Computed values

| Formula | Space group | Case | Theory | Remark | Result | expt. |
|---|---|---|---|---|---|---|
| TiCu5 | F-43m | +0.5% [110] uniaxial strain | HSE | - | electronic DOS in a window of about ±0.2 eV centered on the Fermi energy 0.488 states/eV per atom; E_strained − E_unstrained 0.173 meV atom⁻¹; uniaxial normal stress (compression negative) 0.861 GPa | - |
| UPS | P4/nmm | - | PBEsol+U | - | electronic DOS in a window of about ±0.2 eV centered on the Fermi energy 0.374 states/eV per atom; spin polarisation near the Fermi level 39.02 %; largest atomic spin magnetic moment 2.132 μ_B | ordered moment = 1.6 μB (ZrSiS type, for U) |
| Sc2CuGeO5 | P3m1 | - | LDA | - | electronic DOS in a window of about ±0.2 eV centered on the Fermi energy 0.488 states/eV per atom; largest atomic spin magnetic moment 0.027 μ_B | - |
| Ag4Mg5Al | P4/mmm | - | HSE | - | electronic DOS in a window of about ±0.2 eV centered on the Fermi energy 0.255 states/eV per atom | - |
| Pb2Si2CGe3 | Cmm2 | on the lattice of Sn2Si2CGe3 | GGA-PBEsol | - | electronic DOS in a window of about ±0.2 eV centered on the Fermi energy 0.272 states/eV per atom | - |
| Sr2AuGa | R3m | - | HSE | - | electronic DOS in a window of about ±0.2 eV centered on the Fermi energy 0.530 states/eV per atom; ⟨vF⟩ 5.219 10⁵ m/s | - |
| LaSb | Pm-3m | on the lattice of LaAs | MS0 | - | electronic DOS in a window of about ±0.2 eV centered on the Fermi energy 0.802 states/eV per atom; ⟨vF⟩ 4.071 10⁵ m/s | - |
| PuCoC2 | Amm2 | - | vdW-DF2 | - | electronic DOS in a window of about ±0.2 eV centered on the Fermi energy 1.479 states/eV per atom; ⟨vF⟩ 0.771 10⁵ m/s; spin polarisation near the Fermi level 91.37 %; largest atomic spin magnetic moment 5.029 μ_B | - |
| TaVGe | P-62m | - | MS-B86bl | - | electronic DOS in a window of about ±0.2 eV centered on the Fermi energy 0.320 states/eV per atom; spin polarisation near the Fermi level -24.87 %; largest atomic spin magnetic moment 1.273 μ_B | - |
| La2Y2In2O | I4/mmm | on the lattice of La2Sc2In2O | HSEsol | doubtful: the average over energy may be far from the value at the Fermi level itself, and can even change the other way | electronic DOS in a window of about ±0.2 eV centered on the Fermi energy 0.452 states/eV per atom | - |
| Mn2Ir | Fd-3m | - | HSE | - | electronic DOS in a window of about ±0.2 eV centered on the Fermi energy 0.678 states/eV per atom; spin polarisation near the Fermi level 33.51 %; largest atomic spin magnetic moment 1.894 μ_B | - |
| NiCo4Ge2 | R-3m | (0001) plane strained biaxially by -1.5% | r²SCAN | - | electronic DOS in a window of about ±0.2 eV centered on the Fermi energy 0.491 states/eV per atom; spin polarisation near the Fermi level -6.00 %; largest atomic spin magnetic moment 1.215 μ_B | - |
| Bi4As3Se | Pm | - | HSE | - | electronic DOS in a window of about ±0.2 eV centered on the Fermi energy 0.302 states/eV per atom | - |
| ScZr4In | Cmmm | - | HSE12s+SOC | - | electronic DOS in a window of about ±0.2 eV centered on the Fermi energy 0.685 states/eV per atom | - |
| Mg3Lu4Ga | P4/mmm | - | r²SCAN | - | electronic DOS in a window of about ±0.2 eV centered on the Fermi energy 0.730 states/eV per atom | - |
| B8 AlP | - | -2.25% (11-20) biaxial strain, out-of-plane dimension fixed | HSE | - | electronic DOS in a window of about ±0.2 eV centered on the Fermi energy 0.073 states/eV per atom; E_strained − E_unstrained 14.79 meV atom⁻¹; mean in-plane stress σ∥ (positive = tensile) -6.988 GPa | - |
| Mn3Co4Al | Cmmm | (001) plane strained biaxially by +1.5% | r²SCAN | - | electronic DOS in a window of about ±0.2 eV centered on the Fermi energy 0.599 states/eV per atom; spin polarisation near the Fermi level 69.78 %; largest atomic spin magnetic moment 2.995 μ_B | - |
| HfPdCo | I4mm | - | GGA-PBEsol | - | electronic DOS in a window of about ±0.2 eV centered on the Fermi energy 0.952 states/eV per atom; ⟨vF⟩ 2.180 10⁵ m/s; spin polarisation near the Fermi level -30.66 %; isotropic shear modulus μ (Hill approximation) 46.96 GPa; VRH Young's modulus 129.1 GPa; elastic stiffness c11 197.9 GPa | - |
| Au4Ag2Li3 | C2/m | - | WC | - | electronic DOS in a window of about ±0.2 eV centered on the Fermi energy 0.246 states/eV per atom | - |
| PdPtNiTe6 | P312 | - | HSE | - | electronic DOS in a window of about ±0.2 eV centered on the Fermi energy 0.302 states/eV per atom | - |
| Sc4IrCoPt2 | R-3m | on the lattice of Sc4IrCoNi2 | vdW-DF2 | - | electronic DOS in a window of about ±0.2 eV centered on the Fermi energy 0.627 states/eV per atom; spin polarisation near the Fermi level -7.13 %; largest atomic spin magnetic moment 0.490 μ_B | - |
| Ti3V2Hf3 | Immm | - | GGA-PBEsol | - | electronic DOS in a window of about ±0.2 eV centered on the Fermi energy 1.824 states/eV per atom | - |
| VSeTe | P3m1 | - | rev-vdW-DF2 | - | electronic DOS in a window of about ±0.2 eV centered on the Fermi energy 0.701 states/eV per atom; spin polarisation near the Fermi level 9.18 %; largest atomic spin magnetic moment 1.019 μ_B | - |
| cubic perovskite SrFeO3 | Pm-3m | +2% biaxial strain in the (001) plane, other dimensions held | HLE17 | - | electronic DOS in a window of about ±0.2 eV centered on the Fermi energy 0.261 states/eV per atom; spin polarisation near the Fermi level -11.07 %; largest atomic spin magnetic moment 3.494 μ_B | unstrained SrFeO3 (cubic perovskite, Pm-3m): ordered moment = 2.7 μB (for Fe, 77 K, stoichiometric, helical order) |